Simulation summary

galaxite (manganese aluminate) by r2SCAN+U → net magnetization 0.00 Bohr magnetons per atom
Al5GeIr2Ni5Si2 [R3m] by DFT (r2SCAN) → heat of formation -0.60 eV atom⁻¹
Cu3PS3Se [Pmn2_1] by r2SCAN+rVV10 → heat of formation -0.32 eV atom⁻¹
B20 rhodium silicide by DFT (r2SCAN) → bulk modulus K 246 GPa
Ir4Re3 [P6_3/m], (10-12)-oriented surface by DFT (r2SCAN) → E_vac − E_F 5.06 eV
B2S4Sr [Cccm] by DFT (r2SCAN) → heat of formation -1.10 eV atom⁻¹
O5Sr3Ti [P4/mmm] by DFT (r2SCAN) → heat of formation -3.25 eV atom⁻¹
Bi8S14Se12W7 [P3] by r2SCAN+rVV10 → heat of formation -0.67 eV atom⁻¹
F5Mo2O4Rb [Pnma], (001)-oriented surface by r2SCAN+rVV10 (remark: the crystal distorts in a learned potential) → VBM depth below vacuum (semi-local functional) 9.25 eV, semilocal electron affinity χ = E_vac − E_C 5.77 eV
Hf3Li2Mg2N6 [R-3m] by DFT (r2SCAN) → atomic volume 10.7 A^3/atom
Br3GaNi12Te20 [P-3m1] by r2SCAN+rVV10 → heat of formation -0.29 eV atom⁻¹
Cr11Ga2S16 [C2/m] by DFT (r2SCAN) → heat of formation -0.93 eV atom⁻¹